We ran HISS on oxygen vacancy (V_O) close to the interface between amorphous Y2O3 and amorphous SiO2 (distance to interface 1 = 1.3 Å, in a-SiO2, nearest neighbors 2 × Si, 1 × Y) (remark: one site in one model; a metastable level in HSE06; includes a wider rearrangement of the stack; not converged with the cell's size; the same calculation in HSE06 missed its lab check) and found that its (+2/+1) charge transition level above the a-Y2O3 VBM is 3.26 eV and its (+1/0) charge transition level above the a-Y2O3 VBM is 2.39 eV.